Calculated properties

compound; case; theory; remark; result
hydroxylated m-ZrO2(-111) surface bearing 2.3 terminal and 2.3 bridging OH plus 2.3 H2O per nm²; reaction O-H* + InMe3 → O-InMe2* + CH4 (first ligand exchange), surface cell area 1.33 nm²; r2SCAN+rVV10; not checked against measurements; "overall reaction energy, from separated reactants to separated products -2.26 eV; pre-desorption reaction energy, from separated reactants to adsorbed products -2.45 eV; E_des (product) 0.20 eV"
reaction Ni(dmap)* → Ni(CH3N(CH3)CH2C(CH3)O)* + H* on Al-terminated NiAl(100); dmap: 1-dimethylamino-2-propoxide; RPBE//rev-vdW-DF2; this method puts whole depositions too far uphill; reaction energy relative to isolated adsorbed species, without coadsorbate interactions 0.34 eV
bond-breaking step HCOOH* → CHOH* + oxygen adatom on iridium (111) with a preadsorbed CO density of 3.9 nm⁻²; 1.03 nm² surface supercell; rev-vdW-DF2; not checked against measurements; reaction energy relative to isolated adsorbed species, without coadsorbate interactions 0.32 eV
the reaction Al(CH3)3* → Al(CH3)2* + CH3* on Al/Sc-terminated Al3Sc(111) precovered with 2.5 (MeCp) per nm²; 2.03 nm² cell; optB88-vdW//rev-vdW-DF2; "this method puts whole depositions too far uphill; the surface itself rearranges; may include a further rebuilding of the surface"; reaction energy relative to isolated adsorbed species, without coadsorbate interactions 0.04 eV